DFT results

crystal, space group, case, theory, remark, result
MgCd2Sn2S5, R-3m, on the lattice of MgCd2Sn2Se5, PBEsol, -, shear modulus (Hill average) 9.71 GPa; Young's modulus (Hill average) 27.01 GPa; elastic constant C11 69.74 GPa; elastic constant C12 29.57 GPa; elastic constant C13 23.27 GPa
LaAg₃Sb₂, P3̄m1, -, vdW-DF2, -, volume 27.3 Å³/atom
Na2AuCoO4, Pm, -1% biaxial strain in the (100) plane, CHGNet 0.3.0 (machine-learned potential), -, "energy relative to the unstrained cell 0.615 meV/atom; mean in-plane stress, positive in tension -0.668 GPa"
Co₃Ga, Pm3̄m, -, PBEsol, -, density of states within about 0.2 eV of the Fermi level 1.610 states/eV per atom; mean Fermi velocity 1.500 10⁵ m/s; spin polarisation near the Fermi level -83.59 %; largest spin moment on one atom 1.333 μB; magnetocrystalline anisotropy (positive for an easy axis) 0.000 meV/atom; magnetocrystalline anisotropy per volume (positive for an easy axis) 0.000 MJ/m³
HfSiC2, R3m, +1.5% uniaxial strain along [0001], PBEsol, -, onset of strong absorption (10 per μm) 1.645 eV; reflectance at 589 nm 37.42 %; refractive index at 589 nm 3.815; extinction coefficient at 589 nm 1.096; refractive index at 193 nm 2.206; extinction coefficient at 193 nm 2.107
Sc₃Au₂Zn₂In₂, Cm, on the lattice of Sc3Au2Al2Zn2, r2SCAN, -, elastic Debye temperature 324.2 K
Ni9In2GaN3, P-3m1, -, PET-OMat-S (machine-learned potential), without LO-TO splitting, highest zone-center phonon 577 cm-1
ZrSn₂S₂Se₄, Cm, at 4 GPa, HSE06+D3, -, lattice constant a 13.38 Å; lattice constant b 3.686 Å; lattice constant c 8.509 Å; density 5.742 g/cm³; mean distance to the nearest neighbour 2.595 Å; shortest distance from S to its first shell of neighbours 2.532 Å